## lithium niobate-type GeO3Zn, point defect Cr_Zn
r²SCAN with HSE06 band edges results
remark: further charges may be stable
charge-state transition level (+4/+3) referenced to the VBM: 0.20 eV
charge-state transition level (+4/+3) under the CBM: 3.48 eV
charge-state transition level (+3/+2) referenced to the VBM: 0.47 eV
charge-state transition level (+3/+2) under the CBM: 3.21 eV
charge-state transition level (+2/+1) referenced to the VBM: 1.07 eV
charge-state transition level (+2/+1) under the CBM: 2.61 eV

## quartz-type BAsO4 (space group P3121), Be on B's site
r²SCAN with HSE06 band edges results
remark: further charges may be stable
charge-state transition level (0/−1) referenced to the VBM: 1.99 eV
charge-state transition level (0/−1) under the CBM: 4.58 eV

## Ga6O14Sr5 (space group P2_1/c), point defect V_O, crystallographic site 4e, x/a = 0.1, y/b = 0.18, z/c = 0.84
r²SCAN with HSE06 band edges results
remark: further charges may be stable
charge-state transition level (+2/0) referenced to the VBM: 2.67 eV
charge-state transition level (+2/0) under the CBM: 2.09 eV

## Bi6HfO16P2 (space group C2), point defect Cl_O, on the 4c site with fractional coordinates (0.14, 0.46, 0.41)
HSE06 results
charge-state transition level (+1/−1) referenced to the VBM: 3.52 eV
charge-state transition level (+1/−1) under the CBM: 0.60 eV

## F2OTe (space group P2_1), point defect F_i
HSE06 results
charge-state transition level (+1/−1) referenced to the VBM: 2.26 eV
charge-state transition level (+1/−1) under the CBM: 3.44 eV

## Ca3(BO3)2 (space group R-3c), Si on B's site
HSE06 results
charge-state transition level (+1/0) referenced to the VBM: 3.57 eV
charge-state transition level (+1/0) under the CBM: 3.18 eV
charge-state transition level (0/−1) referenced to the VBM: 3.73 eV
charge-state transition level (0/−1) under the CBM: 3.02 eV

## N5Si3Y (space group P2_12_12_1), substitutional vanadium on the Y site
r²SCAN with HSE06 band edges results
remark: further charges may be stable
charge-state transition level (+1/0) referenced to the VBM: 1.15 eV
charge-state transition level (+1/0) under the CBM: 3.99 eV
charge-state transition level (0/−1) referenced to the VBM: 2.61 eV
charge-state transition level (0/−1) under the CBM: 2.54 eV
charge-state transition level (−1/−2) referenced to the VBM: 4.76 eV
charge-state transition level (−1/−2) under the CBM: 0.38 eV

## La5NO2S4 (space group C2/m), point defect Pm_La, Wyckoff site 4i, x = 0.08, y = 0, z = 0.59
r²SCAN with HSE06 band edges results
remark: 4f levels left out
charge-state transition level (+1/0) referenced to the VBM: 0.19 eV
charge-state transition level (+1/0) under the CBM: 2.08 eV